Calculated properties

[r2SCAN with HSE06 band edges] beta-Si3N4 (space group P63/m), Sn_Si, in the growth that favours it most: energy of formation for net charge 0 with the electron chemical potential at the VBM = 2.90 eV, energy of formation for net charge -1 with the electron chemical potential at the VBM = 8.05 eV, energy of formation for net charge -2 with the electron chemical potential at the VBM = 11.40 eV, energy of formation for net charge -3 with the electron chemical potential at the VBM = 17.68 eV, energy of formation for net charge -4 with the electron chemical potential at the VBM = 23.24 eV
[DFT-r2SCAN] alpha-quartz SiO2 (space group P3221), F_i-C_O associate (remark: C_O–F_i can rearrange into a lower defect): (+/0) level relative to the valence band maximum = 1.50 eV, (0/-) level relative to the valence band maximum = 4.74 eV